First-principles data

With r2SCAN-D4//ωB97X-D3(BJ), we obtain for the gas-phase ion-pair formation e⁻ + Hf(SiH3)Cl3 → HfCl3⁺ + SiH3⁻ + e⁻ (remark: not checked against measurements) a thermodynamic energy threshold E_thr at 0 K of 9.01 eV. Calculations on the gas-phase reaction Ca(OH)2⁻ → Ca(OH)⁻ + OH with ωB97M-V//ωB97X-D3(BJ) (remark: not checked against measurements) yield an energy of dissociation at 0 K of 4.06 eV. With hybrid DFT (HSE06), we obtain for C on the Al site (CAl) in zinc-blende AlP (net charge +1 e) a d_C–P (4 nearest P) of 1.98 Å and a C–P bond-stretching stiffness for each of the 4 P atoms closest to C of 5.1 eV/Å². With ωB97M-V//r2SCAN+rVV10, we obtain for aniline adsorbed on hydroxylated hexagonal La2O3(0001), with 10.0 OH per nm² (not dissociated, surface concentration 0.83E14 cm-2) (remark: not checked against measurements; one of several forms of this termination; the surface is metastable, as it has a lower form; a bond of the surface opens) an E_ads (negative for stable adsorption) of -1.11 eV. With HSE06 on r2SCAN geometries, we obtain for an In atom (with a share of the trapped electrons; neighbours O at 2.18, 2.21, 2.21, 2.34 and 2.36 Å; nearest metal In at 2.90 Å; 2.64 Å from the defect) at interstitial H (charge -1; as a hydroxyl; nearest metals In at 2.6 Å, In at 2.6 Å, Zn at 2.7 Å, Zn at 2.8 Å and Zn at 3.0 Å) in amorphous InGaZnO_x (In/Ga/Zn molar ratio 2/1/2) (remark: such values missed their lab check, which had only other elements; a learned potential made the glass; it may ionize in a larger cell; metals trap two of the electrons, and in HSE06 such forms are almost never as stable as charge +1; includes a lasting rearrangement of the glass; the sign means little, as η is near 1) a ¹¹⁵In quadrupole coupling C_Q (eQV_zz/h) of 151 MHz and a quadrupole asymmetry parameter η of 0.99. Calculations on surface decomposition of SiCl2OCH(CH3)2* to SiClOCH(CH3)2* + Cl* on the Si termination of TiSi2(111) in the C54 phase with rev-vdW-DF2 (remark: this method missed its lab check) yield an ETS − EIS, with the adsorbed reactant as initial state of 0.39 eV. Calculations on HfO2 + 18.8 at.% Sm (cation basis), orthorhombic Pbca, antipolar, with 4.69% of O sites empty to balance the dopant charge (fully relaxed Hf26Sm6O61 supercell, one special quasi-random structure) with r2SCAN+rVV10 (remark: a more distorted form of the stress-free antipolar phase is lower) yield a V per cation of 34.43 Å^3. With DFT (LDA), we obtain for wurtzite AlN with O on 6.25% of the anion sites and compensating vacancies on 2.08% of the cation sites ((0001) film at -2% biaxial strain, Al47N45O3 cell) (remark: the same calculation in r2SCAN+rVV10 missed its lab check) a high-frequency dielectric constant perpendicular to the c axis of 4.30 and an out-of-plane optical dielectric constant (parallel to c) of 4.55. Calculations on Hf substitutional at the W site of freestanding single-layer 2H-WS2 with rev-vdW-DF2 (remark: a lower bound, as the guest's own compounds aren't counted; not checked against measurements) yield a formation energy E_f of the neutral defect in the W-rich limit, relative to hcp Hf of -0.35 eV and a formation energy E_f of the neutral defect in the S-rich limit, relative to hcp Hf of -2.84 eV. With DFT (r2SCAN), we obtain for an O atom (of a hydroxyl; neighbours Zn at 2.07 Å (which has 5 O), In at 2.09 Å (4 O); H at 0.968 Å; 0.97 Å from the defect) at an O vacancy holding two H (charge +2; as one H on metal and a hydroxyl; the missing O was bonded to 2 In, 1 Ga and 1 Zn; nearest metals Zn at 2.0 Å, Ga at 2.1 Å, In at 2.6 Å, In at 2.7 Å and Ga at 3.3 Å) in low-density non-crystalline InGaZnO4 (mass density 4.75 g/cm³) (remark: such values missed their lab check; a learned potential made the glass) a ¹⁷O C_Q of 7.75 MHz and a quadrupole asymmetry parameter η of 0.61. Calculations on Ti-substituted Pca2₁ Hf0.5Zr0.5O2, 6.25% of cation sites (biaxially strained (0%) (111) film, single Hf15Zr15Ti2O64 SQS, coherent polarization reversal, O-crossing path through Pbcm (cation planes traversed)) with r2SCAN+rVV10 (remark: this method missed its lab check; real films switch at far lower fields) yield a homogeneous-switching coercive field from the path's steepest slope, forward of 14.4 MV/cm and an ideal coercive field from the steepest point of the switching energy profile, backward of 15.1 MV/cm. With RPBE-D3//r2SCAN+rVV10, we obtain for AlMe3 adsorbed on β-Si3N4(0001) with 6.0 F and 6.0 NH per nm² (coverage 0.67 per nm², reacted: split into AlC2H6F (with F from the surface, unbound) and CH3 (on Si), 1 Al-C bond opened) (remark: not checked against measurements; counts from the monomer, though the vapour can be largely dimers; other products may be lower) an energy of reactive adsorption from the gas phase, negative for exothermic adsorption of -0.91 eV.